First-principles data

Calculations on Ag3AuCu2Sn2 (Amm2) (-2.25% biaxial strain in the (001) plane) with GGA-PBEsol (remark: doubtful) yield an energy relative to the unstrained cell of 5.595 meV/atom.

Calculations on ordered In0.2Ga0.8N (R3m, rhombohedral) with PET-OMAD-S (machine-learned potential) yield an elastic constant C44 of 71.23 GPa, a Poisson's ratio (Hill average) of 0.281, a Vickers hardness (empirical estimate) of 12.78 GPa, a longitudinal speed of sound in a polycrystal of 6.633 km/s, a transverse speed of sound in a polycrystal of 3.659 km/s and an elastic Debye temperature of 527.6 K.

With AM05, we obtain for Pb3ZrNb2O9 (Cmmm, orthorhombic) (under biaxial strain of +2.4% in the (001) plane) a calculated band gap of 0.0 eV.

Calculations on TiSn3S4Te4 (C2/m, monoclinic) (+3.6% shear deformation between [100] and [010]) with optB88-vdW yield a density of states within about 0.4 eV of the Fermi level of 0.419 states/eV per atom, an energy relative to the unstrained cell of 2.331 meV/atom and a shear stress of 0.708 GPa.